crystal & symmetry & case & theory & remark & result & expt. \\
\hline
Ru2PtGa3 & P4/mmm & (101) surface, 8.6 Å film & HSE06 & doubtful: it includes the strain energy of another functional's geometry & surface formation energy 2.20 J/m2 & - \\
Mg$_{6}$Pd$_{2}$Zn & P$\bar{3}$m1 & tin replacing magnesium (next to 3 Mg, 3 Pd and 1 Zn), substitution level 1/24 & r2SCAN & - & ΔE$_{sub}$ -0.06 eV & - \\
RuPSe & P21/c & (010) surface, 11.8 Å film & HSE06 & doubtful: it includes the strain energy of another functional's geometry & surface formation energy 1.30 J/m2 & - \\
Mg2ZrPt3 & P4/mmm & - & HSEsol & - & density of electronic states g(E) within roughly 0.4 eV on either side of the Fermi level 0.394 states/eV per atom & - \\
Mn$_{4}$Co$_{8}$Zn$_{3}$In & Pm$\bar{3}$m & - & r2SCAN & doubtful & cell volume per atom 12.2 Å³ per atom & - \\
AgVF$_{6}$ & R$\bar{3}$ & mercury replacing silver, substitution level 1/4 & LDA+U & - & total magnetic moment per cell 1 Bohr magnetons; largest local magnetic moment (spin contribution) 0.473 Bohr magnetons & - \\
Ta$_{2}$WMoS$_{8}$ & Imm2 & oxygen replacing sulfur (site 3 of 4), substitution level 1/16 & r²SCAN+D3(BJ) & - & a 3.222 angstrom; b 24.67 angstrom; lattice parameter c 5.582 angstrom; mean distance between the dopant and its 3 nearest neighbours 2.053 angstrom; relative change in volume per atom -1.083 % & - \\
TiGeO$_{4}$ & C2/m & (100)-oriented surface, 14.0 Å thick film & HSE06 & - & surface formation energy 1.23 J/m2 & - \\
SrMgPdSi$_{2}$ & I$\bar{4}$m2 & neutral palladium antisite on the magnesium site, relative to the pure elements, supercell of 25 atoms & TM & doubtful: it includes the strain energy of another functional's geometry & E$_{f}$ -0.66 eV & - \\
Rb$_{3}$TaS$_{2}$Se$_{2}$ & Fmm2 & - & MS0 & - & formation enthalpy -1.29 eV/atom & - \\
CuInTe2 & I-42d & Bi substituting for Cu, 1 in 8 & PBEsol & - & calculated E$_{gap}$ (HOMO-LUMO) 0.000 eV & - \\
Sc$_{2}$CoAl$_{4}$Ge$_{2}$ & I4/mmm & (100)-oriented surface, 6.0 Å thick film & HISS & - & calculated E$_{gap}$ 0.00 eV & - \\
Hf$_{2}$Zr$_{2}$NbS$_{10}$ & P3m1 & - & optB88-vdW & - & density of electronic states g(E) within roughly 0.4 eV on either side of the Fermi level 0.217 states/eV per atom & - \\
Pb$_{8}$S$_{7}$Se & Cmmm & chlorine replacing sulfur (site 2 of 3), substitution level 1/14 & LDA & doubtful & ΔE$_{sub}$ -0.34 eV & - \\
Mn$_{2}$Fe$_{3}$Ni$_{7}$ & F222 & platinum replacing nickel (site 3 of 5), 4.76% Pt doping & r2SCAN & - & a 4.996 angstrom; b 7.394 angstrom; lattice parameter c 15.06 angstrom; mean distance between the dopant and its 12 nearest neighbours 2.585 angstrom; relative change in volume per atom 1.415 % & - \\
IrPd5 & P-6m2 & (11-20) surface, 4.1 Å film & LDA & - & density of electronic states g(E) within roughly 0.2 eV on either side of the Fermi level 1.861 states/eV per atom & - \\
CoOsF$_{6}$ & R$\bar{3}$ & - & PBEsol & - & bulk elastic modulus 17 GPa & - \\
Ru$_{2}$Rh$_{3}$Pt$_{4}$ & C2/m & (100)-oriented surface, 21.8 Å thick film & r2SCAN & - & surface formation energy 2.91 J/m2 & - \\
NaCl-type DySe & - & - & OFR2 & - & density of electronic states g(E) within roughly 0.2 eV on either side of the Fermi level 3.059 states/eV per atom; avg. Fermi velocity v$_{F}$ 0.651 10⁵ m/s; spin polarization near the Fermi level -91.77 %; largest local magnetic moment (spin contribution) 4.277 Bohr magnetons & - \\
RhNi$_{3}$ & Pmmn & (100)-oriented surface, 8.2 Å thick film & PBEsol & - & density of electronic states g(E) within roughly 0.2 eV on either side of the Fermi level 1.549 states/eV per atom; spin polarization near the Fermi level -59.62 %; largest local magnetic moment (spin contribution) 0.872 Bohr magnetons & - \\
Mg$_{6}$Pt$_{5}$Ag & - & (001)-oriented slab, film thickness ca. 14 Å, Miller indices {101} in the underlying tetragonal lattice, In substitution at the outermost Mg positions & HSE06 & - & density of electronic states g(E) within roughly 0.2 eV on either side of the Fermi level 0.238 states/eV per atom & - \\
In$_{8}$Ge$_{2}$Sb$_{4}$SeS & Amm2 & - & PBEsol & - & formation enthalpy -0.11 eV/atom & - \\
kawazulite (Bi$_{2}$Te$_{2}$Se) & - & silicon replacing tellurium, substitution level 1/14 & LDA & - & calculated largest spacing between adjacent energy levels near the Fermi level 0.266 eV & Bi2Te2Se (R-3m): band gap 0.3 eV (n-type) \\
Sc$_{6}$PtBi$_{2}$ & P31m & neutral scandium interstitial, relative to the pure elements, supercell of 27 atoms & LDA & doubtful: it includes the strain energy of another functional's geometry & E$_{f}$ 1.47 eV & - \\